compound, symmetry, case, method, remark, result
4H-SiC, P63mc, "H in an interstitial position complexed with substitutional Be on the Si site, 4H polytype, charge -1, nearly C3v symmetry, local vibrational mode: the 2nd highest of 4, mostly of atoms other than the defect's H and Be, in a phonon gap", r2SCAN, "its lab check passed, but had no case like this", mode frequency (harmonic) 715 cm^-1
clean Si(111)-2×2 with adatoms, -, "band of the scissor of SiH2 bonded to Cl and Si (one mode per cell) at the reacting site after the step SiH2Cl2(g) → SiH2Cl* + Cl* (at an adatom and the nearest rest atom (bare Si and bare Si)), slab model with a cell area of 1.5 nm²", rev-vdW-DF2, the product may have lower forms, harmonic normal-mode frequency 888 cm^-1
alpha-quartz SiO2, P3221, "substitutional P on the Si site complexed with substitutional C on the Si site, charge +1, C1 symmetry, local vibrational mode: the 3rd highest of 4, mainly a stretch of O-P", RPBE at r²SCAN's lattice, "its lab check passed, but had no case like this", mode frequency (harmonic) 1259 cm^-1
GaN, -, "N antisite on the Ga site, charge +2, Cs symmetry, local vibrational mode: the highest of 7, mainly a stretch of N-N", RPBE at r²SCAN's lattice, -, mode frequency (harmonic) 872 cm^-1
baddeleyite-type HfO2, -, "H in an interstitial position complexed with a Hf monovacancy, charge -1, at a 3-fold site of O, C1 symmetry, local vibrational mode: the 2nd highest of 3, shared by the defect's O and H", r2SCAN, "its lab check passed, but had no case like this; the structure may be metastable in r2SCAN; the structure changed as it relaxed", mode frequency (harmonic) 906 cm^-1; harmonic frequency with the defect's H replaced by D 900 cm^-1; harmonic wavenumber after ¹⁶O → ¹⁸O isotopic substitution of the defect's oxygen 898 cm^-1; harmonic LVM frequency (¹⁸O instead of ¹⁶O on one atom 1.47 Å away from the defect oxygen) 899 cm^-1
alpha-Al2O3, R-3c, "H in an interstitial position complexed with substitutional Hf on the Al site, charge -1, C1 but nearly C3 symmetry, local vibrational mode: the 2nd highest of 3", RPBE at r²SCAN's lattice, -, mode frequency (harmonic) 1162 cm^-1
"OH/H-terminated Ge(100)-(2×1) (one of each per dimer, all OH on the same side of the dimer row)", -, "band of the antisymmetric Hf-Cl stretch of Cl bonded to Hf (one mode per cell) at the reacting site after the step O-H* + HfCl4 → O-HfCl3* + HCl, slab model with a cell area of 1.3 nm²", r²SCAN+rVV10, the product may have lower forms, harmonic normal-mode frequency 331 cm^-1; harmonic wavenumber with deuterium substituted for hydrogen 330 cm^-1
bare β-Si3N4(0001), -, "band of the rock of CH3 bonded to C (mixed with the C-C stretch of CH3 bonded to C; the 3rd highest in wavenumber of 4 such; 5 modes per cell) at the reacting site after the step Hf(NEtMe)4 → Hf(NEtMe)3* + NEtMe*, 1.5 nm² cell", r²SCAN+rVV10, such values missed their lab check in r2SCAN+rVV10; the product may have lower forms, intensity-weighted harmonic frequency ΣI_iω_i/ΣI_i 1034 cm^-1